pristine TiN(100) against an amorphous Al2O3 surface carrying 7.2 OH groups per nm², initial uptake of MoOCl4 after the inhibitor butanal (100 Pa; a layer with a one-molecule gap in each cell wherever it stays), precursor pressure at the surface 10 Pa
functional: transition-state theory on rev-vdW-DF2//r2SCAN+rVV10 (no better than guessing on published processes)
remark: this method missed its lab check on sticking probabilities; first steps on ideal surfaces, not a film's selectivity; one patch of a glass that a learned potential made; the slab has a lower form; this approach missed its lab check on selectivity; uptake on Al2O3 is rough; uptake on TiN(100) is rough
decades of uptake selectivity, TiN(100) over Al2O3, at 250 °C: 0.0